Simulation summary

Formula & Space group & Theory & Magnetic moment [μ_B/atom] \\
\hline
Ag$_3$B$_6$IO$_{10}$ & R3m & r2SCAN & 0.00 \\
ScTi2N2 & Immm & r2SCAN & 0.00 \\
As$_2$BTl & I-42d & r2SCAN & 0.00 \\
MgNa$_2$Sn & P6$_3$/mmc & r2SCAN+rVV10 & 0.00 \\